| formula | space group | system | theory | remark | result |
|---|---|---|---|---|---|
| Ga5AlP2Sb4 | P1, no. 1 | neutral Ga vacancy defect (site 1 of 3), periodic cell with 24 atoms | HSE06 | - | calculated max. energy gap near E_F 0.701 eV; calculated energy separation between the highest filled and lowest empty states 0.000 eV |
| Zn7S4Se3 | Cm | Al substituting for Zn (site 4 of 7), 1 in 14 | rev-vdW-DF2 | - | calculated max. energy gap near E_F 1.538 eV; calculated energy separation between the highest filled and lowest empty states 0.000 eV |
| Ti3Pt2NiSi3 | Imm2, no. 44 | - | vdW-DF-C09 | - | calculated max. energy gap near E_F 0.863 eV; calculated energy separation between the highest filled and lowest empty states 0.863 eV |
| Mg3Cd3Se4Te2 | P1 | neutral Mg vacancy (site 1 of 3), 24-atom cell | r²SCAN | doubtful: the moment doesn't fit the electron count, so bands are partly filled on this k-mesh | calculated max. energy gap near E_F 1.624 eV; calculated energy separation between the highest filled and lowest empty states 0.000 eV |
| WMoS2Te2 | - | 2D sheet | HSE06 | - | calculated max. energy gap near E_F 1.648 eV; calculated energy separation between the highest filled and lowest empty states 1.648 eV |
| Li6NCl3 | P-3m1, no. 164 | S dopant on a Cl site (site 1 of 2), 1/12 substitution | DD-r²SCANH | doubtful | calculated max. energy gap near E_F 4.087 eV; total spin moment per cell 0.000 μB; largest on-site spin moment 0.000 μB |
| sodium orthotitanate | P-1, no. 2 | - | HISS | - | calculated max. energy gap near E_F 5.799 eV; calculated energy separation between the highest filled and lowest empty states 5.799 eV |
| InTaOBr4 | P1, no. 1 | neutral H interstitial defect, periodic cell with 28 atoms | r²SCAN+rVV10+SOC | - | calculated max. energy gap near E_F 0.991 eV; calculated energy separation between the highest filled and lowest empty states 0.000 eV |